Computed values

formula	symmetry	functional	result
scheelite-type rubidium perrhenate	-	OFR2	calculated band gap 4.3 eV
iron nickel titanium oxide FeNiTi2O6	R3	SCAN	largest spin moment on one atom 3.682 μB